DFT results

Si3As4 [P31c], -3.6% biaxial strain in the (0001) plane, other dimensions held; HSE03 (remark: doubtful: the step to a band edge, which was taken from another method's bands, may not hold here); calculated Eg^dir 0.376 eV
orthorhombic Sr8V4O17 [Imm2]; r²SCAN; net magnetic moment μ 0.07 Bohr magnetons per atom
SnPtTe4, two-dimensional crystal, isotropic in-plane strain of +1.2%; HSE03; calculated Eg^dir 0.792 eV
trigonal NbReSSe3 [P3m1]; PBE+D3(BJ); crystal density 7.719 g/cm³; average nearest-neighbor distance 2.510 Å; a 3.351 Å; unit-cell parameter c 12.13 Å; avg. NN distance at the Nb site (6 neighbors) 2.579 Å
orthorhombic RbYOTe [Pmm2]; PBEsol (remark: without LO-TO splitting); top zone-centre optical mode 393 1/cm
CsCl-type LiAu [Pm-3m]; SCAN; D(E) averaged from about 0.2 eV below to about 0.2 eV above EF 0.211 states/eV per atom; average vF 9.426 10⁵ m/s
rhombohedral AlP [R-3m]; GFN1-xTB (tight binding); bulk modulus B 55 GPa; vs experimental value: AlP (F-43m): bulk modulus 95 GPa
trigonal CoAg2Al [P3m1], non-spin-polarized; PBEsol (remark: doubtful: it includes the strain energy of another functional's geometry); energy relative to the ferromagnetically initialized state 38.02 meV per Co atom